Simulation summary

## Zn3MnS4 (P3m1)
r2SCAN results
remark: without LO-TO splitting
highest optical phonon frequency at Γ: 341 1/cm